Compound  System  Functional  Remark  Transition-state energy (relative to the separated reactants) [eV]
a-HfO2 with an OH site density of 6.7 sites/nm²  reaction O-H* + Hf(NEtMe)4 → O-Hf(NEtMe)3* + HNEtMe (Hf(NEtMe)4 = tetrakis(ethylmethylamido)hafnium) at a full inhibitor layer of (dimethylamino)trimethylsilane (bound by SiMe3(NMe2) + H* → SiC3H9* + C2H7N; 2.5 per nm²), less one molecule per cell,, 1.19 nm² cell  rev-vdW-DF2//r2SCAN+rVV10  not checked against measurements; one patch of a glass that a learned potential made; the top may be a constrained point on the way into the layer  -0.18